DFT results

crystal & space group & system & method & remark & result \\
\hline
orthorhombic ordered Hf$_{0.25}$Ti$_{0.75}$N & Cmmm, no. 65 & biaxial ε$_{∥}$ = -1%, (001) plane & revTPSS & - & density of states within about 0.2 eV of the Fermi level 0.400 states/eV per atom \\
Si2VMo2N5 & R3m & +0.75% uniaxial strain along [0001] & r2SCAN & - & density of states within about 0.2 eV of the Fermi level 0.394 states/eV per atom \\
tetragonal Sr$_{2}$TiRuO$_{6}$ & P4/mmm, no. 123 & - & LDA & - & density of states within about 0.2 eV of the Fermi level 0.380 states/eV per atom \\
monoclinic TaW$_{3}$Ag & Cm, no. 8 & +2% axial strain in the [001] direction & r2SCAN+rVV10 & doubtful: the average over energy may be far from the value at the Fermi level itself, and can even change the other way & density of states within about 0.2 eV of the Fermi level 0.623 states/eV per atom \\
monoclinic ordered Si$_{0.5}$Sn$_{0.5}$ & Cm, no. 8 & (100) biaxial strain, ε$_{∥}$ = +2%, ε$_{⊥}$ = 0 & optB88-vdW & - & density of states within about 0.2 eV of the Fermi level 0.045 states/eV per atom \\
Nb2CN & P4/mmm & -1% biaxial strain in the (001) plane & r2SCAN & - & density of states within about 0.2 eV of the Fermi level 0.417 states/eV per atom; mean Fermi velocity 8.069 10⁵ m/s; energy relative to the unstrained cell 5.041 meV/atom; mean in-plane stress, positive in tension -7.572 GPa \\
beta′-TaRu & - & biaxial ε$_{∥}$ = +1%, (001) plane & r2SCAN & - & density of states within about 0.2 eV of the Fermi level 1.006 states/eV per atom; mean Fermi velocity 4.747 10⁵ m/s \\
hexagonal Ru$_{4}$SiPd & P$\bar{6}$m2, no. 187 & - & PBEsol & - & density of states within about 0.2 eV of the Fermi level 1.583 states/eV per atom; spin polarisation near the Fermi level 2.44 %; largest spin moment on one atom 0.327 μB \\